DFT results

Q: What does HSE give for FeTa2O6 [C2/m]?
A: The avg. distance from Ta to its 4 NNs is 1.906 angstrom.